Calculated properties

Calculations on Sc$_{2}$O$_{2}$Se (P$\bar{3}$m1) with r²SCAN+rVV10 yield a bulk modulus of 141 GPa. Calculations on Fe6Ge2Si (P-62m) with r2SCAN meta-GGA yield a magnetic moment of 1.46 μB/atom.